| Compound | Symmetry | Case | Theory | Minimum optical phonon frequency ω_min at the Γ point (imaginary modes negative) [cm⁻¹] |
|---|---|---|---|---|
| orthorhombic Ge3Si | Pmma | (010)-plane biaxial strain: +1.5% | PET-MAD-S 1.6 (machine-learned potential) | 70.22 |
| triclinic Al2Br8CdZn | P1 | same cell size and shape as ZnCdAl2Cl8 | HSE06+D3(BJ) | 34.38 |